Simulation summary

r2SCAN gives a Ga atom (neighbours O at 1.86, 1.89, 1.91, 1.91 and 2.29 Å; nearest metal Ga at 2.83 Å; 4.52 Å from the defect) at an O vacancy (charge +1; the missing O was bonded to 2 Ga and 1 Zn; nearest metals Zn at 1.9 Å, Ga at 1.9 Å, Ga at 2.5 Å, Ga at 3.1 Å and Ga at 3.2 Å) in amorphous Ga-Zn mixed oxide with a molar Ga-to-Zn ratio of 2:1 (remark: a learned potential made the glass; this form is never the stable one in HSE06) a net s spin on the atom (in its PAW sphere) of 0.003 electrons, a net p spin on the atom (in its PAW sphere) of 0.002 electrons and a net d spin on the atom (in its PAW sphere) of 0.001 electrons.

HSE06 on r²SCAN geometries predicts that a Ga atom (neighbours O at 1.83, 1.86 and 1.92 Å; nearest metal Zn at 2.84 Å; 1.91 Å from the defect) with the most spin in its sphere at an O vacancy holding one H (charge 0; as H on metal; the missing O was bonded to 2 Ga and 1 Zn; nearest metals Zn at 1.8 Å, Ga at 1.9 Å, Ga at 2.1 Å, Zn at 3.4 Å and Ga at 3.5 Å) in amorphous Ga-Zn mixed oxide with a molar Ga-to-Zn ratio of 1:1 (remark: a learned potential made the glass; this form is never the stable one in HSE06) has a net s spin on the atom (in its PAW sphere) of 0.138 electrons, a net p spin on the atom (in its PAW sphere) of 0.128 electrons and a net d spin on the atom (in its PAW sphere) of 0.005 electrons.

HSE06 on r²SCAN geometries predicts that a Zn atom (neighbours O at 1.96, 2.08 and 2.08 Å; nearest metal Zn at 2.75 Å; 1.72 Å from the defect) with the most spin in its sphere at an O vacancy (charge +1; the missing O was bonded to 1 Ga and 2 Zn; nearest metals Zn at 1.7 Å, Ga at 1.9 Å, Zn at 2.5 Å, Zn at 3.4 Å and Zn at 3.4 Å) in amorphous Ga-Zn oxide (Ga:Zn = 1:2) (remark: a learned potential made the glass; this form is never the stable one in HSE06) has a net s spin on the atom (in its PAW sphere) of 0.078 electrons, a net p spin on the atom (in its PAW sphere) of 0.057 electrons and a net d spin on the atom (in its PAW sphere) of -0.003 electrons.

r2SCAN gives an H atom (neighbours Zn at 1.98 Å (which has 4 O); nearest O at 2.37 and 2.39 Å) with the most spin in its sphere at interstitial H (charge 0; as H on metal; nearest metals Zn at 2.0 Å, Ga at 2.3 Å, Ga at 2.5 Å, Zn at 2.6 Å and Zn at 2.7 Å) in amorphous InGaZnO4 (remark: a learned potential made the glass; the structure isn't a minimum in HSE06; this form is never the stable one in HSE06) a net s spin on the atom (in its PAW sphere) of 0.294 electrons.

LAK on r²SCAN geometries gives a Ga atom (neighbours O at 1.84, 1.85, 1.89 and 1.99 Å; nearest metal Ga at 2.69 Å; 2.05 Å from the defect) at an O vacancy holding one H (charge 0; as H on metal; the missing O was bonded to 3 Ga; nearest metals Ga at 1.8 Å, Ga at 2.0 Å, Ga at 2.1 Å, Ga at 3.2 Å and Ga at 3.4 Å) in amorphous Ga2O3 (remark: a learned potential made the glass; this form is never the stable one in HSE06) a net s spin on the atom (in its PAW sphere) of 0.024 electrons, a net p spin on the atom (in its PAW sphere) of 0.029 electrons and a net d spin on the atom (in its PAW sphere) of 0.017 electrons.

r2SCAN gives an In atom (neighbours O at 2.11, 2.12, 2.13 and 2.15 Å; nearest metal In at 3.32 Å; 2.16 Å from the defect) with the most spin in its sphere at an O vacancy (charge +1; the missing O was bonded to 4 In; nearest metals In at 2.2 Å, In at 2.3 Å, In at 2.4 Å and In at 2.7 Å) in amorphous indium gallium zinc oxide with an atomic ratio of In:Ga:Zn = 10:1:1 (remark: a learned potential made the glass; it may ionize in a larger cell; this form is never the stable one in HSE06) a net s spin on the atom (in its PAW sphere) of 0.063 electrons, a net p spin on the atom (in its PAW sphere) of 0.043 electrons and a net d spin on the atom (in its PAW sphere) of 0.004 electrons.

HSE06 on r²SCAN geometries gives an In atom (neighbours O at 2.10, 2.11, 2.12, 2.14 and 2.15 Å; nearest metal Ga at 2.93 Å; 4.26 Å from the defect) at an O vacancy holding two H (charge +1; as two H on metals; the missing O was bonded to 1 In and 2 Ga; nearest metals Ga at 1.8 Å, In at 2.4 Å, In at 3.1 Å, Ga at 3.3 Å and Ga at 3.4 Å) in amorphous In-Ga mixed oxide with a molar In-to-Ga ratio of 1:2 (remark: a learned potential made the glass; this form is never the stable one in HSE06) a net s spin on the atom (in its PAW sphere) of 0.001 electrons, a net p spin on the atom (in its PAW sphere) of 0.001 electrons and a net d spin on the atom (in its PAW sphere) of 0.000 electrons.

r2SCAN gives an O atom (neighbours Ga at 1.84 Å (which has 4 O), Ga at 1.86 Å (3 O), Ga at 1.94 Å (5 O); 3.21 Å from the defect) at an O vacancy holding one H (charge 0; as H on metal; the missing O was bonded to 3 Ga; nearest metals Ga at 1.6 Å, Ga at 1.8 Å, Ga at 2.0 Å, Ga at 3.5 Å and Ga at 3.5 Å) in amorphous Ga-Zn oxide (Ga:Zn = 5:1) (remark: a learned potential made the glass; the structure isn't a minimum in HSE06; this form is never the stable one in HSE06) a net s spin on the atom (in its PAW sphere) of 0.005 electrons and a net p spin on the atom (in its PAW sphere) of 0.067 electrons.

r2SCAN predicts that an In atom (neighbours O at 2.08, 2.08, 2.10, 2.10 and 2.19 Å; nearest metal Ga at 2.93 Å; 4.74 Å from the defect) at an O vacancy (charge +1; the missing O was bonded to 1 In and 2 Ga; nearest metals Ga at 1.7 Å, In at 1.9 Å, Ga at 2.6 Å, Ga at 3.3 Å and In at 3.4 Å) in amorphous In-Ga mixed oxide with a molar In-to-Ga ratio of 1:1 (remark: a learned potential made the glass; this form is never the stable one in HSE06) has a net s spin on the atom (in its PAW sphere) of 0.002 electrons, a net p spin on the atom (in its PAW sphere) of 0.002 electrons and a net d spin on the atom (in its PAW sphere) of 0.001 electrons.

r2SCAN gives an O atom (neighbours Ga at 1.90 Å (which has 4 O), In at 2.14 Å (5 O), In at 2.19 Å (6 O); 3.43 Å from the defect) at an O vacancy (charge +1; the missing O was bonded to 1 In, 1 Ga and 2 Zn; nearest metals Ga at 1.9 Å, Zn at 2.2 Å, Zn at 2.2 Å, In at 2.4 Å and In at 3.5 Å) in amorphous indium gallium zinc oxide with an atomic ratio of In:Ga:Zn = 3:2:1 (remark: a learned potential made the glass; it may ionize in a larger cell; this form is never the stable one in HSE06) a net s spin on the atom (in its PAW sphere) of 0.008 electrons and a net p spin on the atom (in its PAW sphere) of 0.072 electrons.

r2SCAN gives a Ga atom (neighbours O at 1.80, 1.87 and 1.92 Å; nearest metal Ga at 2.95 Å; 1.87 Å from the defect) with the most spin in its sphere at an O vacancy (charge +1; the missing O was bonded to 1 In, 1 Ga and 1 Zn; nearest metals Zn at 1.7 Å, Ga at 1.9 Å, In at 2.6 Å, Ga at 3.0 Å and Ga at 3.0 Å) in amorphous indium gallium zinc oxide with an atomic ratio of In:Ga:Zn = 1:3:2 (remark: a learned potential made the glass; this form is never the stable one in HSE06) a net s spin on the atom (in its PAW sphere) of 0.088 electrons, a net p spin on the atom (in its PAW sphere) of 0.099 electrons and a net d spin on the atom (in its PAW sphere) of 0.009 electrons.

LAK on r²SCAN geometries predicts that an In atom (neighbours O at 2.10, 2.13, 2.15, 2.17 and 2.20 Å; nearest metal In at 3.09 Å; 4.79 Å from the defect) at an O vacancy (charge +1; the missing O was bonded to 1 In and 3 Zn; nearest metals In at 1.6 Å, Zn at 2.0 Å, Zn at 2.2 Å, Zn at 2.6 Å and Zn at 3.0 Å) in amorphous indium gallium zinc oxide with an atomic ratio of In:Ga:Zn = 5:1:6 (remark: a learned potential made the glass; this form is never the stable one in HSE06) has a net s spin on the atom (in its PAW sphere) of 0.001 electrons, a net p spin on the atom (in its PAW sphere) of 0.001 electrons and a net d spin on the atom (in its PAW sphere) of 0.001 electrons.

HSE06 on r²SCAN geometries gives an O atom (neighbours In at 2.10 Å (which has 5 O), In at 2.25 Å (4 O), In at 2.41 Å (6 O), In at 2.42 Å (6 O); 2.83 Å from the defect) at an O vacancy (charge +1; the missing O was bonded to 3 In; nearest metals In at 2.1 Å, In at 2.5 Å, In at 2.6 Å, In at 3.1 Å and In at 3.3 Å) in amorphous In-Zn oxide (In:Zn = 5:1) (remark: a learned potential made the glass; it may ionize in a larger cell; this form is never the stable one in HSE06) a net s spin on the atom (in its PAW sphere) of 0.010 electrons and a net p spin on the atom (in its PAW sphere) of 0.079 electrons.

r2SCAN gives an In atom (neighbours O at 2.08, 2.11, 2.14, 2.15 and 2.23 Å; nearest metal Ga at 3.08 Å; 2.6 Å from the defect) at an O vacancy (charge +1; the missing O was bonded to 3 In and 1 Ga; nearest metals Ga at 1.9 Å, In at 2.3 Å, In at 2.6 Å, In at 2.6 Å and Ga at 3.2 Å) in amorphous indium gallium zinc oxide with an atomic ratio of In:Ga:Zn = 1:4:1 (remark: a learned potential made the glass; this form is never the stable one in HSE06) a net s spin on the atom (in its PAW sphere) of 0.006 electrons, a net p spin on the atom (in its PAW sphere) of 0.000 electrons and a net d spin on the atom (in its PAW sphere) of 0.000 electrons.

r2SCAN gives an In atom (neighbours O at 2.10, 2.12, 2.15, 2.24 and 2.32 Å; nearest metal Zn at 2.99 Å; 3.68 Å from the defect) at interstitial H (charge 0; as H on metal; nearest metals Zn at 1.7 Å, Zn at 1.8 Å, In at 2.9 Å, In at 3.3 Å and In at 3.5 Å) in amorphous In-Ga-Zn oxide (In:Ga:Zn = 2:1:2) (remark: a learned potential made the glass; the structure isn't a minimum in HSE06; this form is never the stable one in HSE06) a net s spin on the atom (in its PAW sphere) of -0.001 electrons, a net p spin on the atom (in its PAW sphere) of -0.001 electrons and a net d spin on the atom (in its PAW sphere) of 0.000 electrons.

LAK on r²SCAN geometries gives an In atom (neighbours O at 2.03, 2.11, 2.14, 2.20 and 2.36 Å; nearest metal Ga at 3.15 Å; 2.75 Å from the defect) at an O vacancy (charge +1; the missing O was bonded to 3 In; nearest metals In at 2.0 Å, In at 2.2 Å, In at 2.8 Å, Ga at 3.3 Å and Ga at 3.9 Å) in amorphous indium gallium zinc oxide with an atomic ratio of In:Ga:Zn = 1:2:1 (remark: a learned potential made the glass; this form is never the stable one in HSE06) a net s spin on the atom (in its PAW sphere) of 0.003 electrons, a net p spin on the atom (in its PAW sphere) of -0.001 electrons and a net d spin on the atom (in its PAW sphere) of 0.000 electrons.

r2SCAN predicts that an In atom (neighbours O at 2.00, 2.07, 2.12, 2.16 and 2.39 Å; nearest metal In at 3.19 Å; 2.89 Å from the defect) at interstitial H (charge 0; as H on metal; nearest metals Ga at 1.9 Å, Zn at 2.6 Å, Ga at 2.7 Å, Ga at 2.8 Å and In at 2.9 Å) in amorphous In-Ga-Zn oxide (In:Ga:Zn = 2:1:1) (remark: a learned potential made the glass; this form is never the stable one in HSE06) has a net s spin on the atom (in its PAW sphere) of -0.001 electrons, a net p spin on the atom (in its PAW sphere) of -0.002 electrons and a net d spin on the atom (in its PAW sphere) of 0.000 electrons.

r2SCAN gives a Zn atom (neighbours O at 1.98, 2.02, 2.07 and 2.11 Å; H at 1.78 Å; nearest metal Zn at 2.94 Å; 1.78 Å from the defect) at interstitial H (charge 0; as H on metal; nearest metals Zn at 1.7 Å, Zn at 1.8 Å, Zn at 3.1 Å, Zn at 3.3 Å and Ga at 3.3 Å) in amorphous Ga-Zn mixed oxide with a molar Ga-to-Zn ratio of 1:5 (remark: a learned potential made the glass; the structure isn't a minimum in HSE06; this form is never the stable one in HSE06) a net s spin on the atom (in its PAW sphere) of -0.009 electrons, a net p spin on the atom (in its PAW sphere) of -0.006 electrons and a net d spin on the atom (in its PAW sphere) of 0.060 electrons.

r2SCAN gives an In atom (neighbours O at 2.07, 2.11, 2.12 and 2.29 Å; H at 2.40 Å; nearest metal Zn at 2.90 Å; 1.94 Å from the defect) at an O vacancy holding one H (charge 0; as H on metal; the missing O was bonded to 2 In, 1 Ga and 1 Zn; nearest metals Zn at 1.9 Å, In at 1.9 Å, Zn at 2.7 Å, In at 2.7 Å and In at 3.5 Å) in amorphous indium gallium zinc oxide with an atomic ratio of In:Ga:Zn = 4:1:1 (remark: a learned potential made the glass; it may ionize in a larger cell; this form is never the stable one in HSE06) a net s spin on the atom (in its PAW sphere) of 0.049 electrons, a net p spin on the atom (in its PAW sphere) of 0.041 electrons and a net d spin on the atom (in its PAW sphere) of 0.011 electrons.

HSE06 on r²SCAN geometries gives a Ga atom (neighbours O at 1.84, 1.86 and 1.90 Å; nearest metal Ga at 2.91 Å; 1.82 Å from the defect) with the most spin in its sphere at an O vacancy (charge +1; the missing O was bonded to 3 Ga; nearest metals Ga at 1.8 Å, Ga at 1.8 Å, Ga at 2.0 Å, Ga at 3.3 Å and Ga at 3.5 Å) in amorphous In-Ga oxide (In:Ga = 1:5) (remark: a learned potential made the glass; this form is never the stable one in HSE06) a net s spin on the atom (in its PAW sphere) of 0.116 electrons, a net p spin on the atom (in its PAW sphere) of 0.115 electrons and a net d spin on the atom (in its PAW sphere) of 0.009 electrons.

r2SCAN gives a Ga atom (neighbours O at 1.82, 1.83 and 1.91 Å; nearest metal Ga at 2.81 Å; 2.03 Å from the defect) with the most spin in its sphere at an O vacancy (charge +1; the missing O was bonded to 1 In, 1 Ga and 1 Zn; nearest metals Ga at 2.0 Å, Zn at 2.2 Å, In at 2.3 Å, In at 2.9 Å and Zn at 3.2 Å) in amorphous In-Ga-Zn oxide (In:Ga:Zn = 2:1:3) (remark: a learned potential made the glass; this form is never the stable one in HSE06) a net s spin on the atom (in its PAW sphere) of 0.082 electrons, a net p spin on the atom (in its PAW sphere) of 0.099 electrons and a net d spin on the atom (in its PAW sphere) of 0.004 electrons.

r2SCAN gives an In atom (neighbours O at 2.06, 2.13, 2.16, 2.19 and 2.22 Å; nearest metal In at 3.22 Å; 2.58 Å from the defect) at an O vacancy holding one H (charge 0; as H on metal; the missing O was bonded to 4 In; nearest metals In at 2.1 Å, In at 2.1 Å, In at 2.6 Å, In at 2.6 Å and In at 2.9 Å) in amorphous indium gallium zinc oxide with an atomic ratio of In:Ga:Zn = 3:1:1 (remark: a learned potential made the glass; it may ionize in a larger cell; this form is never the stable one in HSE06) a net s spin on the atom (in its PAW sphere) of 0.010 electrons, a net p spin on the atom (in its PAW sphere) of 0.008 electrons and a net d spin on the atom (in its PAW sphere) of 0.006 electrons.

r2SCAN predicts that a Zn atom (neighbours O at 1.96, 1.96, 2.00 and 2.00 Å; H at 1.69 Å; nearest metal Zn at 2.96 Å; 1.69 Å from the defect) at interstitial H (charge 0; as H on metal; nearest metals Zn at 1.7 Å, In at 2.1 Å, In at 2.5 Å, Zn at 2.9 Å and Zn at 3.0 Å) in amorphous In-Zn mixed oxide with a molar In-to-Zn ratio of 1:2 (remark: a learned potential made the glass; the structure isn't a minimum in HSE06; this form is never the stable one in HSE06) has a net s spin on the atom (in its PAW sphere) of -0.013 electrons, a net p spin on the atom (in its PAW sphere) of -0.008 electrons and a net d spin on the atom (in its PAW sphere) of 0.094 electrons.

LAK on r²SCAN geometries gives an In atom (neighbours O at 2.11, 2.12, 2.12, 2.14 and 2.15 Å; nearest metal Ga at 3.04 Å; 4.42 Å from the defect) at an O vacancy (charge +1; the missing O was bonded to 3 In and 1 Zn; nearest metals Zn at 1.9 Å, In at 2.1 Å, In at 2.2 Å, In at 2.8 Å and Zn at 3.0 Å) in amorphous indium gallium zinc oxide with an atomic ratio of In:Ga:Zn = 5:1:3 (remark: a learned potential made the glass; it may ionize in a larger cell; this form is never the stable one in HSE06) a net s spin on the atom (in its PAW sphere) of 0.006 electrons, a net p spin on the atom (in its PAW sphere) of 0.004 electrons and a net d spin on the atom (in its PAW sphere) of 0.001 electrons.

r2SCAN gives a Ga atom (neighbours O at 1.82, 1.84 and 1.88 Å; nearest metal Ga at 2.72 Å; 2.82 Å from the defect) with the most spin in its sphere at an O vacancy holding one H (charge 0; as H on metal; the missing O was bonded to 1 Ga and 3 Zn; nearest metals Ga at 1.8 Å, Zn at 1.9 Å, Zn at 2.4 Å, Zn at 2.7 Å and Ga at 2.9 Å) in amorphous indium gallium zinc oxide with an atomic ratio of In:Ga:Zn = 1:3:6 (remark: a learned potential made the glass; it may ionize in a larger cell; this form is never the stable one in HSE06) a net s spin on the atom (in its PAW sphere) of 0.066 electrons, a net p spin on the atom (in its PAW sphere) of 0.064 electrons and a net d spin on the atom (in its PAW sphere) of 0.016 electrons.